DFT results

Si$_{3}$N$_{4}$ capped with SiO$_{2}$, Si atom (bonded to 3 O at 1.60 to 1.66 Å and 1 N at 1.77 Å; 0.5 Å into the amorphous Si3N4 from the interface) in a stack; HSE06 ΔSCF (remark: atoms' shifts narrowly missed their lab check; one small model of the interface; the frozen core made Si's shifts 12% too large in test molecules); Si 2p CLS vs. mean BE inside a-Si$_{3}$N$_{4}$ 1.60 eV
layered hexagonal (held flat) AlN with In on 33.3% of the cation sites, clamped to the wurtzite phase's (0001) plane at +1% biaxial strain, one quasi-random Al32In16N48 cell; HSE06 on r²SCAN+rVV10 geometries (remark: this method missed its lab check); theoretical energy gap (counting any defect levels) 2.9 eV
ferroelectric Pca2_1 ZrO$_{2}$(001) film sandwiched between Pt(111) electrodes under short-circuit conditions, single-domain slab with 8 cation planes, fcc platinum strained to fit it, atomically abrupt interfaces, polarization measured from the cubic fluorite structure; RPBE on r²SCAN+rVV10 geometries (remark: the same calculation in HSE06 missed its lab check; the electrode is strained by up to 5.3%; an electrode reconstructed); Φ$_{n}$ (P pointing away from the interface) 2.33 eV; electron Schottky barrier height with polarization pointing toward the interface 2.43 eV; hole Schottky barrier height with polarization pointing away from the interface 1.59 eV; hole Schottky barrier height with polarization pointing toward the interface 1.49 eV
interfacial C in the coincidence cell of Cu(111) on Ta-terminated trigonal Ta$_{2}$N(0001), 1 solute per 0.72 nm², 13:9 surface unit cell match, twist angle 13.9°, Ta$_{2}$N strain -1.2% and -1.2%; PBEsol (remark: the same calculation in r2SCAN missed its lab check; an idealized interface, with no sites tried inside the Ta2N; the conductor would break within itself first); Δ(2γ_int) per solute atom in the Rice-Wang model, solute on the Ta$_{2}$N fracture surface (negative = embrittling) -0.72 eV
pristine W(110), reaction HfCl4 → HfCl3* + Cl* at a full inhibitor layer of butyl(dimethylamino)dimethylsilane (bound by SiMe2(nBu)(NMe2) → SiC8H20N* + ½ H2; 2.0 per nm²), less one molecule per cell,, A = 1.48 nm², P = 10 Pa; transition-state theory on rev-vdW-DF2//r²SCAN+rVV10 (remark: not checked against measurements; from a constrained structure, not a true saddle; the rate leaves out the wait in a deeper state, so may be far too fast; the top may be a constrained point on the way into the layer; with estimated vibrations); lg(k/s⁻¹) for the reaction starting from the adsorbed state, 250 °C 10.4
amorphous In-Ga-Zn oxide (In:Ga:Zn = 2:1:3), O atom (bonded to 1 In and 3 Zn at 1.90 to 2.50 Å), defect-free, quenched sample 1; LAK on r²SCAN geometries (remark: such values missed their lab check; a learned potential made the glass); nuclear quadrupole coupling constant C_Q of ¹⁷O 2.89 MHz
bare (100) face of TiN, C atom (bonded to 3 H and N; one of 10 alike) of intact adsorbed Ta(NMe2)5, surface concentration Γ = 0.86 nm⁻²; r²SCAN on r²SCAN+rVV10 geometries; ground-state Bader charge of C 0.30 e; full span of initial-state C 1s XPS shifts within the set of like atoms (highest − lowest) 0.60 eV
an O vacancy holding two H in amorphous In-Zn oxide (In:Zn = 1:5); HISS (remark: a learned potential made the glass; not checked against measurements; in r2SCAN it would probably ionise first at some sites; a larger cell would probably lower r2SCAN's barrier at most sites); H$_{2}$ formation barrier standard deviation over sites (lowest single hop from two metal-bound H, defect charge 0) 0.28 eV
rutile cell of 8 TiO$_{2}$ formula units with 2 Ti replaced with Al and 1 O atom removed, lowest-energy config. found, (001) film, +1% biaxial strain, SG Cm, ideal rutile axes a ≤ b, single-domain, 0 K, const. strain; LDA (remark: the same calculation in r2SCAN+rVV10 missed its lab check; undoped rutile TiO2 comes out much too soft); directionally averaged static relative permittivity ε$_{r}$ 43.3; static relative permittivity along the film normal 70.2; static dielectric constant along a 29.8; static dielectric constant along b 29.8; static ε$_{r}$ along c 70.3
the gas-phase reaction AlH2(OtBu) → AlH2(OH) + Me2C=CH2; PBE0-D3(BJ) (remark: not checked against measurements); heat of reaction at 298 K (ΔH, negative if exothermic) 62.1 kJ mol⁻¹; molar reaction entropy Δ_rS_m at 298 K and 1 bar 168 J/(mol K)
wurtzite AlN co-doped with 25% Mg and 25% Zr on the cation sublattice, with the dopants forming complete columns along the c axis, Al$_{24}$Mg$_{12}$Zr$_{12}$N$_{48}$ supercell, zero stress; r2SCAN (remark: the same calculation in r2SCAN+rVV10 missed its lab check); high-frequency dielectric constant perpendicular to the c axis 5.11; ε$_{zz}$^∞ (z ∥ c) 5.39
polar orthorhombic (Pca21) HfO2 with Ca on 3.12% of the cation sites and compensating vacancies on 1.56% of the O sites, (111) film at -2% biaxial strain, one quasi-random Hf31CaO63 cell; LDA (remark: not checked against measurements); a-axis lattice constant 5.141 Å; cell parameter b 4.949 Å; cell parameter c 4.986 Å
gas-phase dissociative attachment (e + Nb(SH)$_{2}$ → SH⁻ + Nb(SH)); r²SCAN-D4//ωB97X-D3(BJ) (remark: not checked against measurements); thermochemical onset at 0 K 1.43 eV
InGaZnO$_{4}$ in P2/m, O–Si defect pair (O$_{i}$–Si$_{Ga}$), Ga and Zn ordered in rows, charge -1, C1 symmetry, local vibrational mode: the 3rd highest of 4; RPBE at r²SCAN's lattice (remark: its lab check passed, but had no case like this); harmonic wavenumber 782 cm-1
gaseous MoSCl, name: chlorosulfidomolybdenum; binary-encounter-Bethe (BEB) theory on Hartree-Fock orbitals with an ωB97M-V threshold (remark: not checked against measurements; Hartree-Fock's electronic state may differ from DFT's); k$_{ion}$ (Maxwellian electrons, k$_{BT}$ = 2 eV) 3.9e-16 m³/s; k$_{ion}$ (Maxwellian electrons, k$_{BT}$ = 3 eV) 3e-15 m³/s; k$_{ion}$ (Maxwellian electrons, k$_{BT}$ = 5 eV) 1.8e-14 m³/s; k$_{ion}$ (Maxwellian electrons, k$_{BT}$ = 10 eV) 8.8e-14 m³/s
4H-SiC in P63mc, B on C's site, 4H polytype, charge 0, spin 1/2, on the quasi-cubic site of C, about C1 symmetry, nucleus: B with 4 Si at 1.92 to 1.99 Å, part of the defect and with the most spin; HSE06; C$_{Q}$(¹¹B) 2.04 MHz; η$_{Q}$ 0.16; Voronoi spin population of the atom 0.326 electrons; PAW-sphere s spin population of the atom 0.009 electrons; p-projected spin magnetization within the atom's PAW sphere 0.188 electrons